DFT results

formula & symmetry & system & method & remark & result \\
\hline
Cu3 O6 W1 & Pa-3 & temperature: 300 & Boltzmann equation in r2SCAN+U & - & mean width of the phonons, as a share of their frequency, in r2SCAN+U at 300 K 5.6 %; share of the lattice thermal conductivity that is tunnelling between modes at 300 K by the Boltzmann equation in r2SCAN+U 34.77 % \\
SrCaCo2N2 & Pmmm & temperature: 300 & Boltzmann equation in r2SCAN & without scattering by spins & mean lattice thermal conductivity at 300 K by the Boltzmann equation in r2SCAN 29.81 W/(m K); lattice thermal conductivity in r2SCAN at 300 K in the worst direction 10.05 W/(m K); ratio of the lattice thermal conductivity in r2SCAN at 300 K in the best direction to that in the worst 6.7 \\